Simulation summary

When the point defect $\mathrm{Rh_{i}}$ in monoclinic HfO$_{2}$ (space group P2$_{1}$/c, no. 14) (total spin moment of 0 μB in the +3 charge state and 1 μB in the +2 charge state) is calculated with DD-r2SCAN, the trap level E$_{t}$ − E$_{v}$ (+2/+3) is 1.63 eV and the trap depth E$_{c}$ − E$_{t}$ (+2/+3) is 4.95 eV.